r2SCAN+U run on triclinic Li3FeRhO5 in P-1 finished: effective hole mass at 23 degrees from the direction perpendicular to the a–c plane = 8.1 m0, hole mass along an axis tilted 21° from [1−11] = 14 m0, hole mass along an axis tilted 16° from [10−1] = 36 m0
r2SCAN+rVV10 run on ReTe2 in P-1 finished: hole mass along an axis tilted 14° from [111] = 0.42 m0, hole effective mass mh* at 18° from [100] = 1.2 m0, hole mass along an axis tilted 18° from [01−1] = 1.6 m0
r2SCAN+U run on orthorhombic Ag3UCl8 in C222 finished: hole mass along the b-axis = 1.8 m0, mh* (∥ c) = 3.7 m0, mh* (∥ a) = 14 m0
r2SCAN meta-GGA run on orthorhombic Tl3VO4 in Imm2 finished: hole mass along the b-axis = 0.61 m0, mh* (∥ c) = 1.2 m0, mh* (∥ a) = 1.8 m0